Calculated properties

## bilayer of SnSSe (Se-Sn-S from the bottom) on HfSe2 in AbC AcB stacking, sites labeled bottom to top, uppercase for anions and lowercase for cations, strained to the same lattice parameter
optB86b-vdW results
remark: not checked against measurements
valence band edge referenced to the upper vacuum level: -5.955 eV
E_C − E_vac,top: -5.582 eV

## ZrSSe (Se-Zr-S from the bottom) on SnS2 bilayer in AbC BcA stacking, sites labeled bottom to top, uppercase for anions and lowercase for cations, strained to the same lattice parameter
rev-vdW-DF2 results
remark: not checked against measurements
valence band edge referenced to the upper vacuum level: -5.939 eV
E_C − E_vac,top: -5.467 eV

## bilayer of MoSiGeN4 (N-Ge-N-Mo-N-Si-N from the bottom) on MoSiGeN4 (N-Si-N-Mo-N-Ge-N from the bottom) in AbBcBbA CbBaBbC stacking, stacking notation starts at the bottom, capitals mark anions
rev-vdW-DF2 results
remark: not checked against measurements
valence band edge referenced to the upper vacuum level: -5.312 eV
E_C − E_vac,top: -4.060 eV

## antiparallel bilayer of H-WTe2 on SnS2 in AbC BaB stacking, sites labeled bottom to top, uppercase for anions and lowercase for cations, strained to the same lattice parameter
DFT (LDA) results
remark: not checked against measurements; rough, as the gap is nearly or fully closed
valence band edge referenced to the upper vacuum level: -5.038 eV
E_C − E_vac,top: -5.047 eV

## bilayer of WSiGeN4 (N-Ge-N-W-N-Si-N from the bottom) on MoSi2N4 in AbBcBbA BaAcAaB stacking, sites labeled bottom to top, uppercase for anions and lowercase for cations, strained to the same lattice parameter
rev-vdW-DF2 results
remark: not checked against measurements
valence band edge referenced to the upper vacuum level: -4.862 eV
E_C − E_vac,top: -3.396 eV

## untwisted (0°) GaS bilayer with AbbA BccB interlayer registry, +4% equibiaxial strain, bottom-up stacking notation, uppercase anions
DFT (LDA) results
remark: not checked against measurements
valence band edge referenced to the upper vacuum level: -5.873 eV
E_C − E_vac,top: -4.554 eV

## a bilayer of α-In2Se3-type In2Te3 (fourfold side up) on α-In2Se3-type In2Te3 (fourfold side down) in AbBcA CaBbC stacking, sites lettered from the bottom, anions in capitals
rev-vdW-DF2 results
remark: not checked against measurements; a layer's own planes slip at some shifts, so it may keep its form only by symmetry
valence band edge referenced to the upper vacuum level: -4.737 eV
E_C − E_vac,top: -4.406 eV

## GaSe(1L)/Al2Se3(1L) stack (polar Al2Se3, α-In2Se3 prototype), 1×1/1×1 stacking, polar layer strained to match, polarization pointing toward GaSe on its tetrahedral side
rev-vdW-DF2 with spin-orbit coupling results
remark: not checked against measurements
E_VBM(Γ) − E_vac (top side): -4.972 eV
fraction of the VBM state localized on layer 1 from the bottom: 100 %
fraction of the VBM state localized on layer 2 from the bottom: 0.00 %
conduction band minimum at Γ relative to the top vacuum level: -4.115 eV
proportion of the conduction-band-edge state localised in layer 1 from the bottom: 10 %
proportion of the conduction-band-edge state localised in layer 2 from the bottom: 90 %

## a bilayer of HfSSe (Se-Hf-S from the bottom) on ZrS2 in AbC BcA stacking, sites lettered from the bottom, anions in capitals, strained to a common lattice
optB86b-vdW results
remark: not checked against measurements
valence band edge referenced to the upper vacuum level: -5.841 eV
E_C − E_vac,top: -5.420 eV

## a bilayer of GaSe-type GaInS2 (S-Ga-In-S from the bottom) on PtSe2 in AbC BccB stacking, sites lettered from the bottom, anions in capitals, strained to a common lattice
HSE06 on r²SCAN+rVV10 geometries results
remark: not checked against measurements
E_VBM(Γ) − E_vac (top side): -6.525 eV
fraction of the VBM state localized on layer 1 from the bottom: 100 %
fraction of the VBM state localized on layer 2 from the bottom: 0.00 %
conduction band minimum (CBM) relative to the top-side vacuum level, at 0.44 of the way from Γ to M: -4.561 eV
proportion of the conduction-band-edge state localised in layer 1 from the bottom: 97 %
proportion of the conduction-band-edge state localised in layer 2 from the bottom: 3 %

## monolayer H-WTe2 on a polar monolayer of α-In2Se3-type Ga2S3, 1×1 on 1×1 cells, the polar layer strained to fit, the polar layer's dipole away from H-WTe2, which lies on its sixfold side
rev-vdW-DF2 results
remark: not checked against measurements; rough, as the gap is nearly or fully closed
valence band edge referenced to the upper vacuum level: -4.937 eV
E_C − E_vac,top: -4.810 eV

## bilayer of PtSSe (S-Pt-Se from the bottom) on PtSSe (Se-Pt-S from the bottom) in AcB CaB stacking, stacking notation starts at the bottom, capitals mark anions
optB86b-vdW results
remark: not checked against measurements
valence band edge referenced to the upper vacuum level: -5.163 eV
E_C − E_vac,top: -4.517 eV

## bilayer of GaSe-type Ga2SeTe (Se-Ga-Ga-Te from the bottom) on ZrSe2 in AbC AccA stacking, sites labeled bottom to top, uppercase for anions and lowercase for cations, strained to the same lattice parameter
HSE06 on r²SCAN+rVV10 geometries results
remark: not checked against measurements
E_VBM(Γ) − E_vac (top side): -5.323 eV
fraction of the VBM state localized on layer 1 from the bottom: 0.00 %
fraction of the VBM state localized on layer 2 from the bottom: 100 %
conduction band edge at M with respect to the vacuum level above the slab: -4.612 eV
proportion of the conduction-band-edge state localised in layer 1 from the bottom: 99 %
proportion of the conduction-band-edge state localised in layer 2 from the bottom: 1 %

## α-In2Se3-type AlInSe3 monolayer ordered Se-Al-Se-In-Se upward, reversed form, fourfold metal above, in the cell of the polar form with fourfold metal below
DFT-r2SCAN results
remark: not checked against measurements
valence band edge referenced to the upper vacuum level: -5.463 eV
E_C − E_vac,top: -3.714 eV

## single layer of SnS-type PbGeSSe with Ge and Se in the upper sublayer and Pb and S in the lower sublayer, initialized with a polar distortion and relaxed
DFT-r2SCAN results
remark: not checked against measurements
valence band edge referenced to the upper vacuum level: -5.144 eV
E_C − E_vac,top: -3.743 eV

## 2D TaOClBr of NbOI2 type with alternating Cl–Br bridge order and metal pairing across Cl, initialized with a polar distortion and relaxed
DFT (LDA) results
remark: not checked against measurements; it has no polar well
valence band edge referenced to the upper vacuum level: -5.749 eV
E_C − E_vac,top: -4.972 eV

## bilayer of BiTeCl (Te-Bi-Cl from the bottom) in AbC BcA stacking, stacking notation starts at the bottom, capitals mark anions
DFT (LDA) results
remark: not checked against measurements
valence band edge referenced to the upper vacuum level: -6.905 eV
E_C − E_vac,top: -5.820 eV

## ZrSSe (S-Zr-Se from the bottom) on ZrSe2 bilayer in AbC AbC stacking, sites labeled bottom to top, uppercase for anions and lowercase for cations, strained to the same lattice parameter
rev-vdW-DF2 with spin-orbit coupling results
remark: not checked against measurements; rough, as the gap is nearly or fully closed
E_VBM(Γ) − E_vac (top side): -5.550 eV
fraction of the VBM state localized on layer 1 from the bottom: 99 %
fraction of the VBM state localized on layer 2 from the bottom: 1 %
conduction band edge at M with respect to the vacuum level above the slab: -5.426 eV
proportion of the conduction-band-edge state localised in layer 1 from the bottom: 64 %
proportion of the conduction-band-edge state localised in layer 2 from the bottom: 36 %

## monolayer In2O3 in the α-In2Se3 structure, relaxed from a polar start, tetrahedral metal below and octahedral metal above
DFT (LDA) results
remark: not checked against measurements; another form is lower than the polar one
valence band edge referenced to the upper vacuum level: -8.266 eV
E_C − E_vac,top: -7.939 eV

## a bilayer of GaSe-type Ga2SeTe (Te-Ga-Ga-Se from the bottom) on GaSe-type Ga2SeTe (Se-Ga-Ga-Te from the bottom) in AbbA BaaB stacking, sites lettered from the bottom, anions in capitals
r²SCAN+rVV10 results
remark: not checked against measurements
vacuum-aligned VBM (upper-side vacuum as zero, at 0.19 of the Γ-to-K path): -5.645 eV
fraction of the VBM state localized on layer 1 from the bottom: 50 %
fraction of the VBM state localized on layer 2 from the bottom: 50 %
conduction band minimum at Γ relative to the top vacuum level: -4.123 eV
proportion of the conduction-band-edge state localised in layer 1 from the bottom: 50 %
proportion of the conduction-band-edge state localised in layer 2 from the bottom: 50 %

## bilayer GaSe-type Ga2SSe, AbbA BaaB stacking, top layer flipped relative to the bottom one so that S faces S, top layer S-Ga-Ga-Se from the bottom, stacking notation starts at the bottom, capitals mark anions
optB86b-vdW results
remark: not checked against measurements
valence band edge referenced to the upper vacuum level: -5.763 eV
E_C − E_vac,top: -3.986 eV

## HfSSe (Se-Hf-S from the bottom) on HfS2 bilayer in AbC BcA stacking, sites labeled bottom to top, uppercase for anions and lowercase for cations, strained to the same lattice parameter
optB86b-vdW results
remark: not checked against measurements
valence band edge referenced to the upper vacuum level: -5.788 eV
E_C − E_vac,top: -5.312 eV

## AbbA–BaaB-stacked antiparallel homobilayer of GaSe-type InTe, stacking notation starts at the bottom, capitals mark anions
DFT (LDA) results
remark: not checked against measurements
valence band edge referenced to the upper vacuum level: -5.207 eV
E_C − E_vac,top: -4.288 eV

## parallel bilayer of Bi2Te3 in AbCaB CaBcA stacking, stacking notation starts at the bottom, capitals mark anions
DFT (LDA) results
remark: not checked against measurements
valence band edge referenced to the upper vacuum level: -5.138 eV
E_C − E_vac,top: -4.630 eV